DFT results

formula; case; method; remark; result
binding of Cl⁻ to [AsCl3(H2O)] in water to give [AsCl4]⁻ and H2O; -; r²SCAN-D4/SMD//B3LYP-D4 with 12 explicit outer waters; "the same calculation in ωB97M-V/SMD missed its lab check; the method's mean absolute error on like measurements is 1.9 log units; a species often fell apart among outer waters"; log₁₀ K_bind (25 °C) -2.7
a free-standing (110) film of 6 cation layers cut from tetragonal (P42/nmc) HfO2; indexed on a 3.6 × 3.6 × 5.2 Å cell, with 1 NH3 taken up on each face per 26 Å² cell; r²SCAN on r²SCAN+rVV10 geometries; not checked against measurements; parent-crystal ΔE vs. bulk monoclinic (P21/c) 147.5 meV per cation
alpha-ThSi2-type lanthanum disilicide; -; r²SCAN+SOC; not checked against measurements; "ρλ along the a axis at constant λ 13.9 ×10⁻¹⁶ Ω m²; resistivity–mean free path product for transport along c, constant-λ approximation 15.4 ×10⁻¹⁶ Ω m²; direction-averaged ρ₀λ product (constant mean free path approximation) 14.4 ×10⁻¹⁶ Ω m²"
amorphous SiO2 surface with 4.1 OH groups per nm²; "band of the Si-O stretch of OH bonded to Si (mixed with the motion of the slab's own bonds; bend of OH bonded to Si; 6 modes per cell) at the reacting site before the step O-H* + O-MoCl4* → (O)2MoCl3* + HCl (earlier: MoCl5 binds at O-H and loses Cl as HCl), 1.5 nm² per periodic cell"; PBEsol; one small patch, and a learned potential made the glass; ⟨d⟩ of the stretching bonds 1.626 Å
Si–Si bond scission in Si(SiH3)F2-SiH3 (Si cluster model) by aqueous HF in the presence of HCl; associative reaction path, 1 M etchant as a preformed complex, 3 added explicit waters; LC-ωPBE-D3(BJ)/SMD//B3LYP-D4; this method missed its lab check; "Gibbs free energy of the reactant complex relative to the separated reactants at 25 °C 24.6 kJ mol⁻¹; Gibbs free energy of the first transition state (Si-F bond formation and H transfer) relative to the separated reactants at 25 °C 48.5 kJ mol⁻¹; G_rel of the intermediate (adduct, 25 °C, separated reactants as reference) 43.7 kJ mol⁻¹; G(TS2) − G(separated reactants) for Si–Si cleavage with H transfer at 25 °C 123.1 kJ mol⁻¹; product-complex free energy at 25 °C, referenced to the free reactants -86.8 kJ mol⁻¹"
O_i at the (113) twin boundary in TiSi2 (C54); 1.4 solute atoms per nm², axes named a < b < c; r²SCAN; not checked against measurements; segregation energy relative to the equivalent site in bulk TiSi2 (negative if bound), most stable site -2.10 eV
β-silicon nitride; Ti-vacancy pair (Ti_Si–v_N), charge +1, on the N site with 3 Si at 1.73 Å, atom: Si with 3 N at 1.72 to 1.76 Å, 1.7 Å from the defect; r²SCAN; the vacancy's electrons may be shared out unevenly; "net Bader charge on Si in the ground state 2.30 e; change in Si Bader charge relative to the perfect crystal -0.78 e"
InGaZnO4 in the amorphous state; O atom (neighbours Ga at 1.95 Å (which has 4 O), Zn at 2.04 Å (4 O), Zn at 2.07 Å (5 O), In at 2.10 Å (5 O)), pristine, quenched model 1, 1 eV broadening, energies calibrated against the measured ZnO peak; r²SCAN with a full core hole; "such values missed their lab check; a learned potential made the glass"; "O K-edge absorption onset at a cross section of 0.25 Mb 531.98 eV; O K-edge XAS centroid (528–548 eV) 538.54 eV; location of the 1st of 3 maxima in the O K-edge absorption cross-section 534.9 eV; O K-edge photoabsorption peak location (no. 2 of 3) 538.7 eV; O K-edge absorption peak energy (3rd of 3 peaks) 540.0 eV"
F_i in a-Ga-Zn-O (Ga:Zn = 5:1); site where it relaxes to a fluoride ion in charge state -1, F coordinated to two Ga atoms at 1.93 and 2.18 Å, EF at the CBM, relative to ½F2; HSE06; "a learned potential made the glass; not checked against measurements; one site in one model"; formation energy in charge state -1 -3.50 eV
gas-phase reaction TiEtCl3 → TiHCl3 + C2H4; -; PBE0-D3(BJ); not checked against measurements; "ΔH(298 K) of reaction 165.2 kJ mol⁻¹; ΔS_rxn at 298 K and 1 bar 143 J/(mol K)"
organosilicate glass (SiCOH) with CH2 as a quarter of its bridges (modelled as Si32C16O48H32); reaction Si-C + H2 → Si-H + H-C of one molecule with one Si-C bond, at one 1.86 Å bond picked for a low transition state, with the attacked Si bonded to 1 O and 3 C, and the leaving C to 2 H and 2 Si at angles of 99°, 107° and 132° to the bond, at the transition state; r²SCAN+rVV10; "the glass is a bond-switching model; other bonds change too"; "partial-Hessian imaginary frequency (remaining host atoms fixed) 1266 cm⁻¹; internuclear distance r between the attacked silicon and the leaving carbon 2.24 Å; distance between the attacked Si and the attacking H of the molecule 1.68 Å; distance between the attacking H of the molecule and the transferred H 1.11 Å; C(leaving)–H(transferred) distance 1.36 Å"
gaseous AlCl(OEt); name: chloro(ethoxo)aluminium; ωB97X-D3(BJ); -; ZPVE 1.971 eV